compound & space group & case & functional & remark & result \\
\hline
trimethyl(pyrrolidino)silane adsorbed on β-Si3N4(0001) with 6.0 F and 6.0 NH per nm² & - & coverage 0.67 per nm², intact & r2SCAN+rVV10 & not checked against measurements & adsorption energy, defined as E(adsorbate/surface) − E(surface) − E(free adsorbate) -0.58 eV \\
Hf(OEt)4 adsorbed on Si(100)-(2×1), with one Cl on each dimer atom & - & coverage 0.42 per nm², intact & r2SCAN+rVV10 & not checked against measurements; counts from the monomer, though the vapour can be largely dimers; at best metastable, as a reacted form is lower in r2SCAN+rVV10 & adsorption energy, defined as E(adsorbate/surface) − E(surface) − E(free adsorbate) -0.67 eV \\
gas-phase dissociation Si(OMe)3(OiPr)⁺ → Si(OMe)3⁺ + OiPr & - & - & ωB97M-V//ωB97X-D3(BJ) & not checked against measurements & energy change on dissociation at 0 K 2.12 eV \\
the reaction RuCl2(CO)3* + AlH3* → RuCl(CO)3* + AlH3Cl* on Al-terminated RuAl(100) & - & - & r2SCAN+rVV10//rev-vdW-DF2 & the same calculation in rev-vdW-DF2 missed its lab check; no saddle, as the path falls straight to the products & barrier along the proposed path, relative to the separately adsorbed reactants 0.29 eV \\
1L-PtS2 on polar 1L-Ga2S3 (α-In2Se3 type) & - & 1×1 on 1×1 cells, the polar layer strained to fit, the polar layer's dipole away from PtS2, which lies on its sixfold side & rev-vdW-DF2 & not checked against measurements & calculated bandgap 1.1 eV \\
densified glassy SiO2 & - & one Kr atom, at one cell's lowest site, centred 2.42 Å from the nearest atom of the undisturbed glass, closest contact Kr to O 2.82 Å & r2SCAN+rVV10 & not checked against measurements; the glass is a bond-switching model & incorporation energy E_inc (free-gas reference, negative means bound) 0.55 eV; ZPE term in the dissolution energy 0.02 eV \\
tantalum nitride (TaN) & P-6m2 & free-standing 0.43 nm diameter [2-1-10] nanowire, 4 atoms per repeat, as Ta2N2 & PBEsol on rescaled r2SCAN geometries & - & largest local magnetic moment on any atom 0.16 μB; minimum atomic magnetic moment m_min (negative when opposite to the largest moment) -0.07 μB; summed site magnetic moments Σm_i per 4-atom cell 0.07 μB \\
an isolated pair of neutral Ge and Ir atoms & - & lowest electronic state found, spin-unrestricted & scalar-relativistic r2SCAN & - & net number of unpaired spins at a separation of 1.4 Å 1; net number of unpaired spins at a separation of 1.5 Å 1; net number of unpaired spins at a separation of 1.6 Å 1; net number of unpaired spins at a separation of 1.8 Å 1; net number of unpaired spins at a separation of 2 Å 1 \\
nickel silicide (NiSi) & Pnma & free-standing 2.34 nm thick (010) film, 14 atomic layers, 300 K, current along [100] & RPBE on rescaled r2SCAN geometries & not checked against measurements & ballistic conductance per unit width 16.5 G₀/nm; ballistic conductance per unit cross-sectional area 0.537 ×10¹⁵ S/m²; (G_bal/A)/(G_bal/A)_bulk 0.843; conductivity ratio σ/σ_bulk assuming equal, constant relaxation times 0.659 \\
the reaction Al(CH3)ClF* → Al(CH3)Cl* + F* on Al-terminated Al3Ta(110) & - & - & harmonic transition-state theory on RPBE//rev-vdW-DF2 & - & log10(k_1/s⁻¹), forward step, T = 200 °C 6.7; log10(k_1/s⁻¹), forward step, T = 300 °C 7.9; log10(k_1/s⁻¹), forward step, T = 400 °C 8.7; log10 of the backward rate constant in site⁻¹ s⁻¹ at 300 °C and unit coverages 13.0; log₁₀ of the surface reaction probability per collision from the gas phase at 300 °C 0.0 \\
vacant S site near the amorphous HfO2/monolayer MoS2 interface & - & 1.5 Å into the monolayer MoS2 from interface 1, total charge +1, reaction: H in the S vacancy → the vacancy + H on a nearby anion & HISS & one path at one site in one model; not checked against measurements & E_a (forward) 1.58 eV \\
wurtzite GaN & P63mc & vacancy of Ga, charge -1, spin 1, about Cs symmetry, nucleus: Ga with 4 N at 1.92 to 1.95 Å, 1.93 Å from the atom with the most spin, mean of 2 alike & DD-PBE0 on HSE06 geometries & the isotropic part lacks core polarization & ⁶⁹Ga isotropic hyperfine coupling -46.4 MHz; ⁶⁹Ga anisotropic hyperfine parameter b (A∥ = a + 2b) 1.63 MHz \\
rhombohedral BaTiO3 & - & interstitial Cu atom (Cu_i) & HSE06 hybrid DFT & a lower state may be missing; this method missed its lab check on levels & zero-phonon line energy E_ZPL for capture of a hole by the defect with charge +1 2.68 eV; structural relaxation energy after a defect of charge +1 captures a hole 1.43 eV; mean energy of the phonons coupled to hole capture by a centre of charge +1 59 meV; lower bound on the Huang–Rhys factor S for hole capture in charge state +1 24.0; classical barrier ΔE_b for non-radiative hole capture in the +1 charge state 0.27 eV; free-to-bound emission peak (radiative hole capture, initial q = +1) 1.25 eV \\
a 5-layer stack of WS2 in AbA BcB AbA BcB CaC stacking & - & sites lettered from the bottom, anions in capitals & rev-vdW-DF2 & not checked against measurements & E_VBM − E_vac (top side) -5.436 eV; conduction band minimum relative to the top vacuum level -4.355 eV \\
Pca2₁ HfO2 with 6.25% Al on cation sites, compensated by vacancies on 1.56% of O sites & - & (001) film at +2% biaxial strain, one quasi-random Hf30Al2O63 cell, lowest unconstrained path found for polarization reversal in 32 formula units & HSE06 on r2SCAN+rVV10 geometries & not checked against measurements; the path passes a structure below both polar states; its saddle is one of uniform reversal & energy barrier to polarisation reversal, ΔE_b 28.7 meV per formula unit \\
a free-standing (011) film of 8 cation layers cut from polar orthorhombic (Pca21) Hf0.5Zr0.5O2 & - & polar axis c, Hf and Zr in alternate planes, with 3 × (O replaced by NH) on each face per 37 Å² cell & r2SCAN on r2SCAN+rVV10 geometries & not checked against measurements; includes the effect of the field from its faces' net charge; it may have no barrier to the lower form; only metastable & slab excess energy over the bulk crystal and isolated NH3 and H2O at 0 K, divided by the combined area of both faces 3.099 J/m2; ΔE vs. bulk m-phase (P21/c) and free NH3 and H2O at 0 K 960.7 meV per cation \\
the gas-phase ion-pair formation e⁻ + Hf(NEt2)3 → Hf(NEt2)2⁺ (rearranged) + NEt2⁻ + e⁻ & - & - & PBE0-D3(BJ)//ωB97X-D3(BJ) & not checked against measurements & 0 K thermochemical limit for the reaction 8.32 eV \\
HfSiO4 in non-crystalline form & - & reaction Hf-O + H2O → Hf-OH + H-O of one molecule with one Hf-O bond, at one 2.07 Å bond picked as typical, with the attacked Hf bonded to 6 O, and the leaving O to 3 Hf at angles of 98° and 138° to the bond & PBE0-D3(BJ) on r2SCAN+rVV10 geometries & the same calculation in r2SCAN+rVV10 missed its lab check on reaction energies; a learned potential made the glass; other bonds change too; the search is unsure in glasses with a metal; the attacked bond doesn't fully break & energy change on reaction, starting from the free gas and the gas-free glass (negative when favoured) -0.16 eV \\
gas-phase reaction Co(MeCp)2 + HF → Co(MeCp)F + MeCpH & - & - & PBE0-D3(BJ) & a ground state's spin is unsure & size of the imaginary frequency along the reaction coordinate at the transition state 833 cm-1; F···H separation in the TS structure for the bond undergoing scission 1.171 angstrom; Co···C separation in the TS structure for the bond undergoing scission 3.136 angstrom; interatomic distance between carbon and hydrogen in the transition state, for the bond that forms 1.380 angstrom; interatomic distance between cobalt and fluorine in the transition state, for the bond that forms 1.914 angstrom \\
CHC(C)C(CH3)CO* → CCC(CH3)CO* + CH* on Ru(10-15) & - & - & optB88-vdW//rev-vdW-DF2 & the same calculation in rev-vdW-DF2 missed its lab check & reaction barrier measured from the adsorbed reactant 1.39 eV \\
the reaction NH3* + O* → NH2* + OH* on Si-terminated TaSi2(10-12) & - & - & harmonic transition-state theory on optB88-vdW//rev-vdW-DF2 & the same calculation in rev-vdW-DF2 missed its lab check on barriers; the barrier may be too low, as DFT didn't follow the whole path & log10 of the backward rate constant in site⁻¹ s⁻¹ at 300 °C and unit coverages 7.1 \\
intermetallic Al3Nb & I4/mmm & 0.2 at.% excess Nb, D022 structure & RPBE + dilute-defect thermodynamics & the same calculation in r2SCAN missed its lab check on diffusion in compounds; a lower path may exist & Q_2V,eff (∥ c, 300 °C), E_f,2V + E_m,2V 7.27 eV \\
hexagonal La2O3 & P-3m1 & Zr on La's site, in its lowest form at each charge & HSE06 hybrid DFT & not checked against measurements & relaxation volume for q = -1, E_F at the VBM -0.8 Å3; relaxation volume for q = -1, E_F at the CBM -1.6 Å3; slope of defect formation energy vs. (001) biaxial tensile strain, charge state -1, Fermi level at VBM -15 meV/%; strain derivative of the defect formation energy for uniaxial stress along [100] (tensile strain positive), charge state -1, E_F at the VBM, minimum over defect orientations -60 meV/%; max. dE_f/dε over orientations (uniaxial stress ∥ [100], tensile ε > 0, q = -1, E_F = E_VBM) 27 meV/% \\
Al & Fm-3m & cleavage through a sheet of Hf on Al sites in the (111) plane, 3.63 Hf per nm² or 1 per 4 primitive cells of the plane, neutral cell, cut between atomic planes 2.30 Å apart & RPBE on rescaled r2SCAN geometries & not checked against measurements & W_sep(with Hf) − W_sep(pure) per Hf atom for rigid cleavage 0.44 eV; rigid-block cohesive strength estimated at the separation of maximum traction in r2SCAN 12.4 GPa; relative change in maximum cleavage stress with respect to the pristine crystal, estimated at the separation where the r²SCAN traction peaks 14.6 % \\
am-Ga2O3 & - & Ga atom (neighbours O at 1.88, 1.89, 1.95, 1.98 and 2.04 Å; nearest metal Ga at 2.84 Å; 3.56 Å from the defect) at an O vacancy (charge +1; the missing O was bonded to 3 Ga; nearest metals Ga at 1.8 Å, Ga at 1.8 Å, Ga at 1.9 Å, Ga at 3.4 Å and Ga at 3.5 Å) & r2SCAN meta-GGA & a learned potential made the glass; this form is never the stable one in HSE06 & atomic s spin population ρ_s in the PAW sphere 0.002 electrons; l = 1 projected spin population in the atom's PAW augmentation sphere 0.002 electrons; d spin density integrated over the atom's PAW sphere 0.001 electrons \\
elementary step Ti(NH3)Br3* → Ti(NH2)Br3* + H* at the N/Ti-terminated (100) surface of TiN & - & - & optB88-vdW//rev-vdW-DF2 & the same calculation in rev-vdW-DF2 missed its lab check & reaction barrier measured from the adsorbed reactant 0.52 eV \\
[Ru(H2NSO3)(H2O)5]²⁺ dissolved in water & - & octahedral, doublet, ligand bound by 1 amide N; ligand, in any protonation state: sulfamate & ωB97M-V/SMD//B3LYP-D4 with no outer waters & - & intrinsic atomic orbital (IAO) charge of the Ru atom 1.39 e; sum of IAO partial charges over the atoms of the H2NSO3 ligand -0.55 e; average net charge per water ligand from IAO population analysis 0.23 e; IAO charge on the most positive H 0.459 e; Ru atomic spin density 0.92 \\
reaction PH(OH)(g) + e⁻ → PH⁺(g) + OH⁻(g) + e⁻ & - & - & r2SCAN-D4//ωB97X-D3(BJ) & not checked against measurements & 0 K thermochemical limit for the reaction 12.50 eV \\
L10 PdZn & P4/mmm & averaged over orientations, single crystal with fully diffuse surfaces & PBEsol + a Boltzmann size-effect model & not checked against measurements; its bulk resistivity comes from a calculation that missed its lab check & thin-film resistivity at 295 K and 5 nm thickness 15.0 μΩ-cm; thin-film resistivity at 295 K and 10 nm thickness 9.82 μΩ-cm; thin-film resistivity at 295 K and 20 nm thickness 6.95 μΩ-cm; thin-film resistivity at 295 K and 50 nm thickness 5.07 μΩ-cm \\
amorphous indium gallium zinc oxide with an atomic ratio of In:Ga:Zn = 4:2:3 & - & O atom (bonded to 2 In and 1 Ga at 1.79 to 2.17 Å), defect-free, quenched sample 5 & r2SCAN meta-GGA & such values missed their lab check; a learned potential made the glass & C_Q(¹⁷O) 5.49 MHz; quadrupolar asymmetry 0.81 \\
amorphous indium gallium zinc oxide with an atomic ratio of In:Ga:Zn = 2:1:2 & - & O atom (bonded to 2 Ga and 1 Zn; 3.09 Å from the defect) at interstitial H (charge -1; as a hydroxyl; nearest metals Zn at 2.5 Å, In at 2.7 Å, Ga at 2.7 Å, Ga at 2.9 Å and Ga at 3.0 Å) & r2SCAN meta-GGA & such values missed their lab check; a learned potential made the glass; it may ionize in a larger cell; metals trap two of the electrons, and in HSE06 such forms are almost never as stable as charge +1; includes a lasting rearrangement of the glass & C_Q(¹⁷O) 4.60 MHz; quadrupolar asymmetry 0.46 \\
OSG network (SiCOH) of composition Si30C10O55H30 with a third as many CH3 groups as silicon atoms & - & one Cl2 molecule, at one cell's bottleneck, centred 0.96 Å from the nearest atom of the undisturbed glass, closest contact Cl to H 2.58 Å & PBE0-D3(BJ) on r2SCAN+rVV10 geometries & not checked against measurements; the glass is a bond-switching model; a lower path may be missing & overall permeation barrier along the optimal minimum-energy path (MEP) through the glass, referenced to the isolated gas species 0.46 eV; E_a for diffusion (highest transition state on the easiest route through the glass vs. the most stable site) 1.03 eV \\